{"formula": "Hf3N2", "sg": "R3m", "xc": "PBE", "D(E) averaged from about 0.2 eV below to about 0.2 eV above E_F [states/eV per atom]": 0.586}
{"formula": "Ga2TeSe", "case": "neutral Te vacancy (site 3 of 3) in a sheet, 36-atom cell", "xc": "PBE", "z_max − z_min of the atomic positions [Å]": 5.492, "mean outward displacement of first-shell atoms from the defect site [Å]": -0.151, "largest displacement magnitude among host-lattice atoms [Å]": 0.587}
{"formula": "L11 NiCu", "sg": "R-3m", "case": "(11-20) surface, 4.9 Å film", "xc": "optB88-vdW", "remark": "doubtful", "D(E) averaged from about 0.2 eV below to about 0.2 eV above E_F [states/eV per atom]": 1.421}
{"formula": "anhydrite II (CaSO4)", "case": "silver on the calcium site (Ag_Ca), 1 of 8 replaced", "xc": "PBEsol", "ΔE_sub [eV]": 8.6}